Calculated properties

cubic barium samarium niobate (No. 225) by r²SCAN (remark: 4f levels left out) → gap slope with pressure 17.9 meV/GPa, computed gap slope with log volume -2.59 eV, computed least direct gap slope with log volume -2.51 eV, hydrostatic bulk modulus 145 GPa
rhombohedral Bi8S9 (No. 166) by r²SCAN+rVV10 → elastic constant (C11) 88.4 GPa, elastic constant (C12) 32.0 GPa, elastic constant (C13) 22.9 GPa, elastic constant (C33) 30.3 GPa, elastic constant (C44) 17.0 GPa, elastic constant (C14) -9.1 GPa
LuCuSi (P63/mmc) by r²SCAN → mean Bader basin volume (Lu) 14.4 Å³, mean Bader basin volume (Cu) 16.2 Å³, mean Bader basin volume (Si) 21.4 Å³
orthorhombic NbV2W3Mo6 (No. 65) by r²SCAN → mean Bader basin volume (Nb) 15.5 Å³, mean Bader basin volume (V) 11.8 Å³, mean Bader basin volume (W) 16.3 Å³, mean Bader basin volume (Mo) 16.3 Å³